{"compound": "GeTeSe", "space_group": "Immm", "method": "r2SCAN+rVV10", "width of the energy range where the principal components of Re ε differ in sign [eV]": 0.51, "mean ε2 over 800–2500 nm (interband only, no Drude term)": 1.5}
{"compound": "Ta2GeC", "space_group": "P6_3/mmc", "method": "r2SCAN", "width of the energy range where the principal components of Re ε differ in sign [eV]": 0.00, "mean ε2 over 800–2500 nm (interband only, no Drude term)": 34}